DFT results

- W₇MoS₁₆ [P6̄m2]: HSE06+D3 calculated VBM–CBM gap 1.26 eV
- Bi₂MgTiO₆ [R3]: r2SCAN+rVV10 calculated VBM–CBM gap 3.04 eV